Task: estimate the PBEsol result for a lead dopant on an iridium site (Pb_Ir) in Ir2LaB2N (#139) (1 in 10).
Answer: ΔE_sub 4.20 eV

Q: What does MACE-MPA-0 (machine-learned potential) give for an arsenic dopant on a tellurium site (As_Te) (site 3 of 4) in Cd4MgSeTe4 (#8) (1 in 12)?
A: The ΔE_sub is 0.96 eV.

Task: estimate the HSE06 result for a strontium dopant on a potassium site (Sr_K) in PtK2 (#225) (1 in 16).
Answer: ΔE_sub -0.75 eV

Q: What does HSE06 give for a tantalum dopant on a titanium site (Ta_Ti) in PdCo2Ti8Sb4 (#5) (1 in 16) (remark: doubtful: it includes the strain energy of another functional's geometry)?
A: The ΔE_sub is 0.54 eV.

Q: What does HSE06 give for a bromine dopant on an astatine site (Br_At) (22-fold site) in BaH2At (#8) (1 in 8) (remark: doubtful: it includes the strain energy of another functional's geometry)?
A: The ΔE_sub is -0.39 eV.

Q: What does HSE06 give for a palladium dopant on an iridium site (Pd_Ir) in BiGaIr2Nb2 (#43) (1 in 8) (remark: doubtful: it includes the strain energy of another functional's geometry)?
A: The ΔE_sub is 1.56 eV.

Task: estimate the MACE-MPA-0 (machine-learned potential) result for Cu substituting for Ni (site 4 of 4) in TiMoNi4Si9 (Cm) (1 in 12).
Answer: ΔE_sub 1.84 eV

Q: What does PET-OMat-S (machine-learned potential) give for Ir substituting for Mo in 2H-MoTe2 (P63/mmc) (1 in 8) (remark: doubtful: it includes the strain energy of another functional's geometry)?
A: The ΔE_sub is 1.47 eV.